{"formula": "RhSn2", "sg": "I4/mcm, tetragonal", "case": "ε_biax = -1% in the (001) plane", "expt.": "unstrained RhSn2 (C16, I4/mcm): a = 6.41, c = 5.656 Å (phase stable above 500 C); unstrained RhSn2 (CoGe2 type): density 9.39 g/cm³ (low-temperature form)", "xc": "DFT-r2SCAN", "length of lattice vector a [angstrom]": 6.370, "lattice parameter c [angstrom]": 5.759, "mass per unit volume [g/cm^3]": 9.672, "average nearest-neighbor distance [angstrom]": 2.787, "min. Rh–1NN distance [angstrom]": 2.787, "distance from rhodium to the furthest atom in its first coordination sphere [angstrom]": 2.880}
{"formula": "In5P4Sb", "sg": "I-4m2", "xc": "DFT-r2SCAN", "length of lattice vector a [angstrom]": 4.271, "lattice parameter c [angstrom]": 30.12, "mass per unit volume [g/cm^3]": 4.954, "average nearest-neighbor distance [angstrom]": 2.596}
{"formula": "Ag3NbS2TeSe", "sg": "Cm, monoclinic", "case": "ε_biax = +1% in the (001) plane", "xc": "DFT-r2SCAN", "length of lattice vector a [angstrom]": 8.498, "cell parameter along the b axis [angstrom]": 9.128, "lattice parameter c [angstrom]": 6.141, "mass per unit volume [g/cm^3]": 4.798, "average nearest-neighbor distance [angstrom]": 2.474, "min. Te–1NN distance [angstrom]": 2.735}
{"formula": "AlTe", "sg": "Fmm2, orthorhombic", "xc": "r2SCAN+D3(BJ)", "length of lattice vector a [angstrom]": 4.087, "cell parameter along the b axis [angstrom]": 17.62, "lattice parameter c [angstrom]": 7.038, "mass per unit volume [g/cm^3]": 4.052, "average nearest-neighbor distance [angstrom]": 2.612}
{"formula": "Cd2ZnSSe2", "sg": "P3m1, trigonal", "xc": "DFT-r2SCAN", "length of lattice vector a [angstrom]": 4.156, "lattice parameter c [angstrom]": 10.26, "mass per unit volume [g/cm^3]": 5.198, "average nearest-neighbor distance [angstrom]": 2.491}
{"formula": "Ba2ScAgO4", "sg": "P4/mmm, tetragonal", "xc": "DFT-r2SCAN", "length of lattice vector a [angstrom]": 4.121, "lattice parameter c [angstrom]": 8.411, "mass per unit volume [g/cm^3]": 5.712, "average nearest-neighbor distance [angstrom]": 2.221}
{"formula": "KCuS", "sg": "Cmcm", "xc": "DFT-r2SCAN", "length of lattice vector a [angstrom]": 6.271, "cell parameter along the b axis [angstrom]": 11.15, "lattice parameter c [angstrom]": 5.282, "mass per unit volume [g/cm^3]": 2.422, "average nearest-neighbor distance [angstrom]": 2.479}
{"formula": "WPtMo2S8", "sg": "P-6m2", "xc": "rVV10", "length of lattice vector a [angstrom]": 3.259, "lattice parameter c [angstrom]": 24.70, "mass per unit volume [g/cm^3]": 6.048, "average nearest-neighbor distance [angstrom]": 2.449}